amorphous InGaZnO4 (cooled at 270 K/ps), In atom (neighbours O at 2.08, 2.15, 2.18 and 2.38 Å; nearest metal Ga at 2.99 Å; 1.13 Å from the defect) with the most spin in its sphere at an O vacancy (charge +1; the missing O was bonded to 2 In and 1 Ga; nearest metals In at 1.1 Å, In at 2.4 Å, Ga at 2.9 Å, Ga at 3.3 Å and Zn at 3.7 Å) | HSE06 on r2SCAN geometries (remark: not checked against measurements; a learned potential made the glass; the structure isn't a minimum in HSE06; this method's Ga and In couplings were 30 to 70% too small in two measured radicals; the isotropic part lacks core polarization; this form is never the stable one in HSE06) | isotropic hyperfine constant A_iso of ¹¹⁵In: 3365 MHz | ¹¹⁵In HFCC (smallest-magnitude principal component): 3299 MHz | ¹¹⁵In hyperfine coupling tensor principal component (intermediate in magnitude): 3303 MHz | principal hyperfine parameter Aii of ¹¹⁵In (largest in magnitude): 3494 MHz